Simulation summary

In$_{3}$SeS in P2/m by vdW-DF-cx (remark: doubtful: it includes the strain energy of another functional's geometry) -> ΔH$_{mix}$ relative to In$_{3}$Se$_{2}$ (R$\bar{3}$m) and In$_{3}$S$_{2}$ (R$\bar{3}$m) 4.983 meV atom⁻¹